DFT results

- Si(110) with an overlayer of SiO2 (model 2), O atom (bonded to 2 Si at 1.62 to 1.65 Å with an angle of 150°; 3.5 Å from the defect's centre; 0.1 Å into the amorphous SiO2 from the interface) at a Si dangling bond (backed by three Si, a centre of the Pb family) (charge 0; spin moment 1 μB; 1.2 Å into the Si from the interface) in a stack: HSE06 hybrid DFT (remark: one small model of the interface) intrinsic-atomic-orbital (IAO) charge of O (ground state) -0.91 e